{"formula": "monoclinic HfO2", "sg": "P21/c", "case": "F on O's site next to Lu on Hf's site, charge +1, spin 1/2, on the O site with 3 Hf at a mean 2.08 Å, about C1 symmetry, nucleus: Hf with 7 O at 2.04 to 2.24 Å, 2.15 Å from the atom with the most spin", "xc": "DD-PBE0 on HSE06 geometries", "local spin population from Voronoi analysis [electrons]": -0.012}
{"formula": "a-SiO2 with 4.1 F/nm²", "case": "ligand transfer F* + Al(C2H5)3 → C2H5* + AlF(C2H5)2, which hands C2H5 to a top Si atom (originally bonded to 3 O and 1 F), 1.45 nm^2 surface supercell", "xc": "r2SCAN+rVV10", "remark": "not checked against measurements; one patch of a glass that a learned potential made; the surface is metastable, as it has a lower form", "energy of the most strongly bound state found relative to the separated reactants [eV]": -1.87, "reaction energy from the most strongly bound state found to the separated products [eV]": 1.09}